DFT (LDA) gives Ti2Ru2IrRhAl2 (#107) (remark: doubtful: it includes the strain energy of another functional's geometry) an excess enthalpy over a mechanical mixture of P4mm TiRuRhAl and P4mm TiRuIrAl of -4.274 meV per atom.